formula	space group	theory	result
monoclinic C₄H₈N₂OS	P2₁/c	r2SCAN+rVV10	average Bader volume of C 7.8 Å^3; average Bader volume of H 5.2 Å^3; average Bader volume of O 16.6 Å^3; average Bader volume of N 14.2 Å^3; average Bader volume of S 33.1 Å^3
orthorhombic TiAu₂Cs₂Te₄	C222	r2SCAN+rVV10	average Bader volume of Cs 37.4 Å^3; average Bader volume of Au 28.1 Å^3; average Bader volume of Ti 12.0 Å^3; average Bader volume of Te 40.7 Å^3
cubic PtRhSr₂Ba₆	Fm-3m	r2SCAN meta-GGA	average Bader volume of Ba 40.9 Å^3; average Bader volume of Sr 83.0 Å^3; average Bader volume of Rh 44.6 Å^3; average Bader volume of Pt 45.1 Å^3
triclinic Bi₂Te₇Cl₈	P-1	r2SCAN+rVV10	average Bader volume of Bi 20.9 Å^3; average Bader volume of Te 34.2 Å^3; average Bader volume of Cl 29.6 Å^3